r2SCAN gives neutral Rh on the Mg site (Rh_Mg) in AlMgRh2 in P4/mmm (32-atom supercell) a density of states within about 0.4 eV of the Fermi energy of 0.408 states/eV per atom.
HSE06 predicts that neutral Sn on the Cu site (Sn_Cu) (site 1 of 4) in Au2Cu4PdSn5 in P3m1 (36-atom supercell) has a density of states within about 0.4 eV of the Fermi energy of 0.330 states/eV per atom.
r2SCAN gives Sn substituting for Te in kotulskite (PdTe) in P63/mmc (1 in 16) a density of states within about 0.4 eV of the Fermi energy of 0.502 states/eV per atom.
r2SCAN predicts that As2In6NPSb2 in Cm has a density of states within about 0.4 eV of the Fermi energy of 0.117 states/eV per atom and a mixing enthalpy with respect to Cm In6NP3As2 and Cm In6NSb3As2 of 9.219 meV/atom.